DFT results

When Ba2LuWO6 (P4/mmm) (+2% uniaxial strain along [100]) is calculated with r²SCAN, the c-axis length is 8.247 angstrom, the theoretical density is 8.166 g/cm^3, the average nearest-neighbor distance is 2.196 angstrom, the minimum first-shell distance around Ba is 2.888 angstrom, the first-shell Ba bond distance (max.) is 3.028 angstrom and the mean ε_trans is -0.433 %.